Ce3TiO7 in Cmcm
functional: HSE06
calculated band gap: 0.4 eV

Sc2MoNi9 in P4/mmm
functional: r2SCAN
calculated band gap: 0.0 eV

dimorphite (As4S3)
functional: HSE06
calculated band gap: 2.7 eV

YScSb2 in P4/mmm
functional: HSE06
calculated band gap: 0.0 eV

CoCuGe in P4/nmm
functional: HSE06
calculated band gap: 0.0 eV

K2NaNbSe4 in I-42m
functional: r2SCAN+rVV10
calculated band gap: 1.8 eV

Pu3Cl3F5 in P-62m
functional: HSE06
calculated band gap: 0.0 eV

Rb2Bi(IO3)5 in Aem2
functional: r2SCAN
calculated band gap: 3.4 eV